Calculated properties

r2SCAN+rVV10 run on clean TiN(100) slab, surface Ti atom (bonded to 5 N, and to P of the adsorbate; 0.1 Å below the adsorbate-free surface's top heavy atom) beside reacted PCl3 (split into Cl2P (on Ti) and Cl (on Ti)), coverage 0.86 per nm² (remark: other products may be lower) finished: smallest bond length d(Ti–N) = 2.10 Å, longest Ti–N bond length = 2.14 Å, surface–adsorbate Ti–P bond length = 2.63 Å